Computed values

According to r²SCAN, AuRuHfMg (space group No. 216) has a mean density of states in a window of roughly ±0.2 eV centred on E_F of 0.521 states/eV per atom, a Fermi velocity averaged over the Fermi surface of 5.761 10⁵ m/s, a directionally averaged bare plasma frequency of 5.460 eV and an orientation-averaged ρλ product of 10.70 10⁻¹⁶ Ω m².